DFT results

formula, space group, case, method, remark, result, measured
ZnCd2F6, P-3m1, -, HSE06 hybrid DFT, -, E_f -2.20 eV/atom, -
Al2Ga3P3As2, R3m, -, PET-OMAD-S (machine-learned potential), -, Hill shear modulus 41.23 GPa; polycrystalline Young's modulus (Hill) 104.3 GPa; C11 137.3 GPa; C12 47.38 GPa; C13 38.03 GPa; C33 146.2 GPa, -
ZnHgO2, I-42d, on the lattice of CdZnO2, r²SCAN0+SOC, -, calculated direct band gap 1.095 eV, -
CoV2, I4/mcm, -, MS1, -, mean density of states in a window of roughly ±0.4 eV centred on E_F 1.062 states/eV per atom, -
Ba2CdWO6, I4/m, -, HSE06 hybrid DFT, doubtful: two programs disagree under PBEsol, minimum optical phonon frequency ω_min at the Γ point (imaginary modes negative) 29.04 cm-1, -
YAgTeSe, Cmm2, -, MACE-MPA-0 (machine-learned potential), -, θ_D from elastic constants 205.8 K, -
Cd2MgS2Se, Imm2, -, DFT (PBEsol), without LO-TO splitting, highest optical phonon frequency at Γ 336 cm-1, -
Mg2Si2P3Bi, C2, -, HSE06 hybrid DFT, -, calculated band gap 1.42 eV, -
AlInN2, R3m, -, HSE06 hybrid DFT, -, calculated band gap 1.94 eV, "Al0.5In0.5N (alloy, wurtzite, P63mc): optical gap = 2.56 eV (film, sputtered on sapphire, degenerate n-type 10^20-10^21 cm-3, Burstein-Moss shifted)"
GaIn3TeSeS2, Cm, -, SCAN, doubtful: it includes the strain energy of another functional's geometry, Ga4TeSeS2–In4TeSeS2 mixing energy (Cm endmembers as reference) 0.193 meV per atom, -
HfZrTiTe5S, P1, -, optB86b-vdW, -, mean density of states in a window of roughly ±0.4 eV centred on E_F 0.436 states/eV per atom, -
GaIn3Ge4O14, R-3m, -, r²SCAN+D3(BJ), -, average volume per atom 10.2 A^3/atom, -